Computed values

1. RbBa3O2 (space group Cmcm): DFT (r2SCAN) K_0 6 GPa
2. Ta3Ir4In2Sb3 (space group P-43m): r2SCAN+rVV10 K_0 185 GPa
3. Li₃Ti₄Pt₄In₃Sn (space group R3m): r2SCAN+rVV10 K_0 141 GPa
4. Li2BeSnTe4 (space group I-42m): r2SCAN+rVV10 K_0 33 GPa
5. Cs₂Al₂OSe₃ (space group P-1): DFT (r2SCAN) K_0 13 GPa
6. KNbS₂ (space group P2₁/m): DFT (r2SCAN) K_0 68 GPa
7. VOF3 (space group I41/a): DFT (r2SCAN) K_0 20 GPa
8. Rb3Zn4As4Br (space group P4/mmm): DFT (PBEsol) K_0 31 GPa
9. Cs₃Rh₂Cl₉ (space group P6₃/mmc): r2SCAN+rVV10 K_0 16 GPa
10. Hg₄Cd₄PoTe₇ (space group F-43m): r2SCAN+rVV10 K_0 42 GPa
11. scandium tribromide (space group P6₃/mcm): r2SCAN+rVV10 K_0 14 GPa
12. Ag2ZnTiSe4 (space group I-42m): DFT (r2SCAN) K_0 57 GPa